Sb substituting for As (site 3 of 5) in Al6PAs5 (Cm) (1 in 10) was studied in HSE06@PBE, where its calculated widest gap near the Fermi level equals 1.776 eV and its calculated gap between filled and empty levels equals 1.776 eV.
Sr2ZrTiO6 (I4/m) was studied in TPSS, where its calculated widest gap near the Fermi level equals 2.941 eV and its calculated gap between filled and empty levels equals 2.941 eV.